{"formula": "Ag2 Cu6 Ni1 Rh3", "sg": "I4mm", "xc": "HSE06", "remark": "doubtful: it includes the strain energy of another functional's geometry", "energy of mixing from Rh2AgCu3 and Ni2AgCu3 in the P4/mmm structure [meV/atom]": -40.80}